{"formula": "Sc4CNO2", "sg": "I4/mmm", "case": "(100) surface, 9.0 Å film", "xc": "HISS", "vacuum work function [eV]": 1.93}
{"formula": "In2 Pd1 Zr1 (110) surface", "sg": "Cmcm, orthorhombic", "case": "t_film = 8.1 Å", "xc": "LDA", "vacuum work function [eV]": 3.74}
{"formula": "Cu1 Mo1 Ni1 (11-20) surface", "sg": "P-6m2, hexagonal", "case": "t_film = 8.2 Å", "xc": "PBEsol", "vacuum work function [eV]": 5.06}
{"formula": "Au2 Ca1 Si2 (100) surface", "sg": "I4/mmm, tetragonal", "case": "t_film = 10.8 Å", "xc": "PBEsol+D3(BJ)", "vacuum work function [eV]": 4.29}